[r2SCAN+rVV10] Ge₇SbSSe₆Te (P1, No. 1), close dopant pair (remark: doubtful: the reference from which the result counts may be unsound): pair interaction energy (negative = attractive) = -0.269 eV
[HSE06] Hf₇Nb₁₂Mo₂W₇C₂₁ (P1, No. 1), close dopant pair (remark: doubtful: it includes the strain energy of another functional's geometry): pair interaction energy (negative = attractive) = 0.044 eV
[r2SCAN+rVV10] Sc₁₃Cu₁₁B₂O₂₆ (P1, No. 1), close dopant pair (remark: doubtful: the cells may differ in a second way, such as a distortion that only some of them made, so their differences needn't come from the stated change): pair interaction energy (negative = attractive) = -4.357 eV
[MS0] Ca₂Hf₂Ge₂O₉Cl (P1, No. 1), pair arrangement: intermediate (remark: doubtful: it includes the strain energy of another functional's geometry): pair interaction energy (negative = attractive) = -2.658 eV
[PET-MAD-S 1.6 (machine-learned potential)] LaW₈C₉ (Cc, No. 9), pair arrangement: intermediate: pair interaction energy (negative = attractive) = 0.302 eV
[r2SCAN+SOC] Mo₂Al₂B₇C (Fmm2, No. 42), close dopant pair (remark: doubtful: it includes the strain energy of another functional's geometry): pair interaction energy (negative = attractive) = 0.593 eV
[PBEsol] Ga₁₃Pb₂Al₁₀N₂₅ (P1, No. 1), close dopant pair: pair interaction energy (negative = attractive) = -0.385 eV
[r2SCAN] AuSi₇C₈ (Cm, No. 8), dopants on mutually distant sites: pair interaction energy (negative = attractive) = -1.658 eV
[r2SCAN+D3(BJ)] Bi3Sb9Se10Cl2Te6 (P1), far pair (remark: doubtful: the cells may differ in a second way, such as a distortion that only some of them made, so their differences needn't come from the stated change): pair interaction energy (negative = attractive) = -0.326 eV
[HSE06] Ta4CdRh11 (P4/mmm), middle pair (remark: doubtful: it includes the strain energy of another functional's geometry): pair interaction energy (negative = attractive) = 0.163 eV
[r2SCAN] In₇GeN₆As₂ (P1, No. 1), close dopant pair (remark: doubtful): pair interaction energy (negative = attractive) = -0.174 eV
[HSE06] Ni2B2ClF9 (P1), far pair (remark: not the ground state; doubtful: it includes the strain energy of another functional's geometry): pair interaction energy (negative = attractive) = 0.513 eV
[PET-MAD-S 1.6 (machine-learned potential)] Ti₂TaNbAl₁₀Hg₂ (P4mm, No. 99), pair arrangement: intermediate: pair interaction energy (negative = attractive) = -0.577 eV
[HSE06] Yb₉Si₁₃Ge₂ (R3, No. 146), dopants on mutually distant sites (remark: doubtful: it includes the strain energy of another functional's geometry): pair interaction energy (negative = attractive) = 0.011 eV
[PET-OMat-S (machine-learned potential)] TlPb5Sn2S4Se4 (P-1), far pair: pair interaction energy (negative = attractive) = 0.306 eV
[r2SCAN] Ca₂Ta₂₅C₂₇ (I4/mmm, No. 139), pair arrangement: intermediate (remark: doubtful): pair interaction energy (negative = attractive) = 0.540 eV
[AM05] Nb₉Ni₂Pt₁₆ (Immm, No. 71), close dopant pair (remark: doubtful: it includes the strain energy of another functional's geometry): pair interaction energy (negative = attractive) = 0.107 eV
[HSE06] Pb₈Sn₄S₉BrSe₂ (Cm, No. 8), dopants on mutually distant sites (remark: doubtful: it includes the strain energy of another functional's geometry): pair interaction energy (negative = attractive) = 0.118 eV
[HSE06] Pd₉PtAl₄ (P1, No. 1), dopants on mutually distant sites (remark: doubtful: it includes the strain energy of another functional's geometry): pair interaction energy (negative = attractive) = 0.190 eV
[PBEsol] Ta₄Co₇IrAl₄ (Fd3̄m, No. 227), dopants on mutually distant sites (remark: doubtful): pair interaction energy (negative = attractive) = -0.018 eV
[HSE06] Hf₂ScNb₅C₈ (Cmmm, No. 65), dopants on mutually distant sites (remark: doubtful: it includes the strain energy of another functional's geometry): pair interaction energy (negative = attractive) = 0.095 eV
[PBEsol] Ta5MoMn2Ga4C4 (Cm), close pair (remark: doubtful: the reference from which the result counts may be unsound): pair interaction energy (negative = attractive) = -0.073 eV
[HSE06] Ta₃Co₆AsP₅ (C2/m, No. 12), close dopant pair (remark: doubtful: it includes the strain energy of another functional's geometry): pair interaction energy (negative = attractive) = -0.035 eV
[HSE06] CdMo11Ir4 (I41/amd), far pair (remark: doubtful: it includes the strain energy of another functional's geometry): pair interaction energy (negative = attractive) = 1.450 eV